Within DFT (r2SCAN), Bi$_3$Hg (space group I4/mmm) (remark: doubtful) is found to have a density of electronic states g(E) within roughly 0.2 eV on either side of the Fermi level of 0.489 states/eV per atom.